Calculated properties

Q: What does DFT (r2SCAN) give for P substituting for Si at the (113) twin boundary in C54 TiSi2 (2.79 solute atoms per nm², with a the shortest axis and c the longest)?
A: The minimum P-Ti distance is 2.40 Å, the minimum P-Si distance is 2.43 Å, the net Bader charge of the P solute atom is -1.46 e and the extra boundary-normal displacement of the grains compared with the clean boundary (positive = expansion) is 0.00 Å.